DFT results

HISS gives Sc3CoNiZn [I4/mmm] (remark: doubtful: the cells may be in different spin or electronic states, so their differences needn't come from the stated change) a mean atomic volume of 16 Å³ per atom.
optB88-vdW predicts that Mo4InB2P [P-6m2, #187] has a mean atomic volume of 14 Å³ per atom.